Computed values

## carbon (Fd-3m), Ti_C defect, charge +1, spin 1/2, about C1 symmetry, nucleus: C with 3 C at 1.46 to 1.53 Å and 1 Ti at 1.81 Å, 1.81 Å from the atom with the most spin, the lower in isotropic coupling's size of 2 such
HSE results
isotropic ¹³C hyperfine coupling constant: 19.2 MHz
b(¹³C) (where A∥ = a + 2b): 20.9 MHz
Voronoi atomic spin population ρ: 0.160 electrons
l = 0 projected spin population in the atom's PAW sphere: 0.006 electrons
p-projected spin magnetization within the atom's PAW sphere: 0.108 electrons

## 4H-silicon carbide (P63mc), (Cl_C–P_C) defect complex, 4H polytype, charge -1, spin 1/2, on the hexagonal site of C and the quasi-cubic site of C, about C1 symmetry, nucleus: C with 4 Si at 1.84 to 1.89 Å, 1.84 Å from the atom with the most spin
HSE results
remark: probably depends on the cell's size
isotropic ¹³C hyperfine coupling constant: 22.6 MHz
b(¹³C) (where A∥ = a + 2b): 1.92 MHz
Voronoi atomic spin population ρ: 0.028 electrons
l = 0 projected spin population in the atom's PAW sphere: 0.003 electrons
p-projected spin magnetization within the atom's PAW sphere: 0.005 electrons